formula & symmetry & case & theory & remark & result \\
\hline
Ti3Pt & Pm-3n & Al substituting for Ti, 1 in 24 & DFT-HSE06 & - & electronic density of states near the Fermi level (within about 0.4 eV) 0.778 states/eV per atom \\
Pb3CdSSe3 & Imm2 & sheet, 1 layer & optB88-vdW & doubtful & electron affinity χ 3.5 eV \\